According to r2SCAN, the CdHgO2(11-20) surface (R-3m, #166) (5.2 Å slab) has an ionization energy of 5.47 eV.

According to PBEsol, the (100) surface of KNi2Sb2P2 (Immm) (9.4 Å film) has a density of states within about 0.2 eV of the Fermi level of 0.481 states/eV per atom.

According to PET-OMat-S (machine-learned potential), BaCaFeN2 (C2/m) (remark: not the ground state) has a formation energy of -0.64 eV/atom.

At the SOGGA level, Mg2NbRh4In (P4/mmm, #123) shows a density of states within about 0.4 eV of the Fermi level of 0.344 states/eV per atom.

According to PBEsol, the CoPd(11-20) surface (P-6m2, #187) (5.3 Å slab) (remark: doubtful) has a spin polarisation near the Fermi level of -74.42 %.

At the PBEsol level, the Be_Sn defect in alpha-tin (1 in every 32 substituted) (remark: doubtful) shows a substitution energy of 0.93 eV.

According to SevenNet-l3i5 (machine-learned potential), Ba2CuZn (P6_3/mmc, #194) has an elastic constant C11 of 34.05 GPa, an elastic constant C12 of 7.50 GPa, an elastic constant C13 of 0.09 GPa, an elastic constant C33 of 0.55 GPa and an elastic constant C44 of -0.03 GPa.

At the PBEsol level, the Nb5SiAs2(100) surface (I4/mcm, #140) (10.0 Å slab) shows a calculated band gap of 0.00 eV.

According to LAK, the neutral Va_Cr defect (next to 8 Cr) in VCr5 (Cmmm, #65) (supercell of 24 atoms, under vanadium-rich conditions) (remark: doubtful: it includes the strain energy of another functional's geometry) has a formation energy of 3.60 eV.

According to MACE-MPA-0 (machine-learned potential), the neutral Pd_Zr defect in ZrIr2Pd (P4/mmm, #123) (32-atom supercell, elemental reference states) has a formation energy of 3.89 eV.

According to r2SCAN, Te substituting for P (site 1 of 2) in CaP (P-62m) (1 in 18) has a lattice constant a of 7.673 Å, a lattice constant c of 5.786 Å, a mean distance from the doped site to its nearest neighbour of 2.746 Å and a change in volume per atom of 2.027 %.

According to rev-vdW-DF2, a (101)-oriented film of Pt4Au (approximately 10 Å thick, {531} in cubic notation) has a work function of 5.50 eV.

At the PBEsol+DMFT level, the Ni2AuCu(110) surface (P4mm, #99) (5.7 Å slab) shows a largest lasting moment of a d shell in the paramagnet of 0.695 μB, a largest instantaneous moment of a d shell of 1.034 μB and a mass enhancement of the quasiparticles of 3.994.

At the HSE06 level, Ca2MgZnN (P4/mmm, #123) shows a transverse speed of sound in a polycrystal of 3.501 km/s and an elastic Debye temperature of 420.4 K.

At the N12-SX level, the (11-20) surface of HgGaSbTe (R3m) (4.4 Å film) shows a calculated band gap of 1.80 eV.

At the LDA level, Sb substituting for Sn (site 2 of 3) in Mg4Pd2Sn5 (P2/m) (1 in 15) (remark: doubtful) shows a density of states within about 0.4 eV of the Fermi level of 0.411 states/eV per atom.

According to MS-B86bl, the MnNiP(100) surface (P4/nmm, #129) (8.4 Å slab) has a net magnetic moment of 1.14 μB/atom.

According to LDA, CaPtP (Pmc2_1, #26) (remark: doubtful: it includes the strain energy of another functional's geometry) has a formation energy of -1.19 eV/atom.

At the WC level, the Sb_Zn defect in wurtzite zinc(II) sulfide (x_Sb = 25%) (remark: doubtful) shows a net spin moment of the cell of 0.265 μB and a largest spin moment on one atom of 0.055 μB.

According to optB88-vdW, a (0001)-oriented film of Pt2In3 (thickness ≈ 11 Å) (remark: doubtful) has a work function of 4.41 eV.

At the PET-MAD-S 1.6 (machine-learned potential) level, the S_Se defect in Hf4SnC2Se (P-6m2, #187) (1 in every 4 substituted) shows a substitution energy of -0.71 eV.

At the r2SCAN level, a neutral Ni vacancy (site 1 of 3) in Ru2CoNi3Al6 (P3m1) (36-atom cell, from the pure elements) shows a formation energy of 0.79 eV.

At the LDA level, the In_Pd defect (11-fold site) in Ca2Pd6Ga (C2/m, #12) (1 in every 24 substituted) (remark: doubtful: it includes the strain energy of another functional's geometry) shows a substitution energy of -0.29 eV.

According to optB88-vdW, TaRhCu2Ni2 (Imm2, #44) has a calculated band gap of 0.00 eV.

At the PBEsol level, the Au_Ru defect in Ti2Ru (P4/mmm, #123) (1 in every 8 substituted) shows a density of states within about 0.4 eV of the Fermi level of 0.895 states/eV per atom.

At the r²SCAN+rVV10 level, Mo4Se3Te5 (Cm, #8) shows a hole mass (harmonic mean over directions) of 1.529 m_e.

At the HSE06 level, InGa4P4Sb (Imm2, #44) shows a calculated band gap of 0.81 eV.

According to r2SCAN, Zr2Ta3Si4 (P2_1/c, #14) has a volume of 16.5 Å³/atom.

At the r²SCAN+D3(BJ) level, a sheet of VSn2S4Se2 (C2/m) (1 layer) shows a work function of 6.24 eV.

According to BEEF-vdW, SrCu2In5 (C2/m, #12) has a density of states within about 0.2 eV of the Fermi level of 0.315 states/eV per atom.

At the LDA level, a (010)-oriented film of PtAg3 (~8 Å thick ({110} of the parent cubic lattice), outermost Ag replaced by Cu) shows a work function of 4.96 eV.

According to HSE06, a (100)-oriented film of Ag4Al3 (~11 Å thick ({211} of the parent cubic lattice), outermost Ag replaced by Hg) (remark: doubtful) has a density of states within about 0.2 eV of the Fermi level of 0.253 states/eV per atom.